Computed values

Q: What does r2SCAN+D3(BJ)+SOC give for TaHfN [P4/nmm, No. 129] (remark: doubtful: it includes the strain energy of another functional's geometry)?
A: The heat of formation is -1.27 eV per atom.

Q: What does HSE06 hybrid DFT give for Au4LaBa [P6/mmm, No. 191] (remark: doubtful: it includes the strain energy of another functional's geometry)?
A: The heat of formation is -0.78 eV per atom.